formula	space group	method	volume [Å³/atom]
Ag2ZrAl	Fm-3m	DFT (r2SCAN)	18.0